Simulation summary

LDA run on ordered Sn0.75Si0.25O2 (Cmmm), ordered, space group Pmmm, 50% unlike pairs (remark: doubtful: it includes the strain energy of another functional's geometry) finished: energy relative to the Immm ordering = -14.48 meV per atom
PBEsol run on Sn3GeO8 (Pmm2) finished: energy relative to the Immm ordering = 7.354 meV per atom
LAK run on ordered Ge0.25Si0.75O2 (Pmmm) (remark: doubtful: it includes the strain energy of another functional's geometry) finished: energy relative to the Immm ordering = 10.68 meV per atom
LDA+U run on TiSnSi2O8 (Imm2) (remark: doubtful: it includes the strain energy of another functional's geometry) finished: energy relative to the Immm ordering = -5.909 meV per atom
MACE-MPA-0 (machine-learned potential) run on ZrTa2C3 (C2/c) finished: energy relative to the Immm ordering = -3.092 meV per atom
HSE06+D3(BJ) run on ordered Ge0.75Si0.25O2 (Pmmm) (remark: doubtful: it includes the strain energy of another functional's geometry) finished: energy relative to the Immm ordering = 10.99 meV per atom
PBEsol run on Sn3S2Se (C2/m), C2/m configuration finished: energy relative to the Immm ordering = -2.083 meV per atom
vdW-DF-cx run on Co2NiSi6 (C2/m), C2/m configuration (remark: doubtful: it includes the strain energy of another functional's geometry) finished: energy relative to the Immm ordering = 0.989 meV per atom
PBEsol run on ordered Hf0.25Zr0.75O2 (Cmmm) (remark: doubtful: it includes the strain energy of another functional's geometry) finished: energy relative to the Immm ordering = 0.046 meV per atom
LDA run on Y2InN3 (C2/m) (remark: doubtful: it includes the strain energy of another functional's geometry) finished: energy relative to the Immm ordering = -2.705 meV per atom
PBEsol run on Hf3SiO8 (Immm), Imm2 configuration finished: energy relative to the Immm ordering = -0.001 meV per atom
PW91 run on Li2PdO2 (C2) (remark: doubtful: it includes the strain energy of another functional's geometry) finished: energy relative to the Immm ordering = 96.32 meV per atom